Calculated properties

With r2SCAN+rVV10, we obtain for the reaction HfCl4 → HfCl3* + Cl* at a full inhibitor layer of iodoethane (bound by EtI → C2H5* + I*; 2.7 per nm²), less one molecule per cell, on clean Cu(111) surface (1.48 nm² periodic slab model) an atoms-in-molecules (AIM) charge of the reacting Cu atom at the transition state of 0.12 e, an atoms-in-molecules (AIM) charge of the reacting Hf atom at the transition state of 2.19 e and an atoms-in-molecules (AIM) charge of the reacting Cl atom at the transition state of -0.59 e.